[r²SCAN+rVV10//rev-vdW-DF2] reaction Ir(MeCp)* + O* → Ir(cyclo[C(CH2)CHCHCHCH])* + OH* on Ir(211) (remark: the same calculation in rev-vdW-DF2 missed its lab check): activation energy relative to the separately adsorbed reactants = 1.23 eV
[RPBE//rev-vdW-DF2] CHCHCCH + O → CHCCHC + OH reaction with all species adsorbed on Ru(10-11): activation energy relative to the separately adsorbed reactants = 1.42 eV
[r²SCAN+rVV10//rev-vdW-DF2] the reaction Al(CH3)2Cl2* + CoCl* → Al(CH3)Cl2* + Co(CH3)Cl* on Al/Co-terminated CoAl(110) (remark: the same calculation in rev-vdW-DF2 missed its lab check; a bond is so stretched that an adsorbate may be little more than its pieces; a pose with a barely broken bond is lower; the energy of spin polarization is rev-vdW-DF2's; the program warned about an electronic state; the slab's lower magnetic state isn't used; further bonds break past the saddle): activation energy relative to the separately adsorbed reactants = 0.59 eV
[rev-vdW-DF2] RhCl(PF3)2 + B → Rh(PF3)2 + BCl reaction with all species adsorbed on Rh(111) (remark: this method missed its lab check): activation energy relative to the separately adsorbed reactants = 0.40 eV
[rev-vdW-DF2] CH2CH(C)O + O → CHCH(C)O + OH reaction with all species adsorbed on Mo(111) (remark: this method missed its lab check): activation energy relative to the separately adsorbed reactants = 1.55 eV
[optB88-vdW//rev-vdW-DF2] reaction Ni(EtCp)2* + H* → Ni(EtCp)* + EtCpH* on Al/Ni-terminated NiAl(110), EtCpH: 1-ethylcyclopentadiene (remark: the same calculation in rev-vdW-DF2 missed its lab check; the path may rise further; only an estimate, as no saddle converged): activation energy relative to the separately adsorbed reactants = 1.09 eV
[rev-vdW-DF2] reaction Ti(CH3)2Cp2* + H* → Ti(CH3)2(Cp)* + CpH* on Si-terminated C54-TiSi2(111) (remark: this method missed its lab check; only an estimate, as no saddle converged): activation energy relative to the separately adsorbed reactants = 2.04 eV
[RPBE//rev-vdW-DF2] the reaction CoCp(CO)2* + H* → Co(CO)2* + CpH* on Co/Si-terminated CoSi2(110) (remark: the saddle is only one stage's, and another may be higher; DFT didn't follow the whole path): activation energy relative to the separately adsorbed reactants = 0.64 eV
[RPBE//rev-vdW-DF2] reaction of adsorbed SiN(CH3)2 with adsorbed H to form adsorbed HN(CH3)2 and adsorbed Si on Si-terminated IrSi(011) (indexed with b < a < c): activation energy relative to the separately adsorbed reactants = 0.88 eV
[rev-vdW-DF2] C2H2 + O → CHC + OH reaction with all species adsorbed on Pt(111) (remark: this method missed its lab check): activation energy relative to the separately adsorbed reactants = 1.45 eV
[rev-vdW-DF2] WCl5* + AlH3Cl* → WHCl5* + AlH2Cl* on W(110) (remark: this method missed its lab check; the barrier may be far too high, as the path may not begin at the reactant's lowest pose; only an estimate, as no saddle converged): activation energy relative to the separately adsorbed reactants = 1.74 eV
[optB88-vdW//rev-vdW-DF2] the reaction CH2CCH* + O* → CH2CC* + OH* on Cu(111) (remark: the same calculation in rev-vdW-DF2 missed its lab check): activation energy relative to the separately adsorbed reactants = 0.79 eV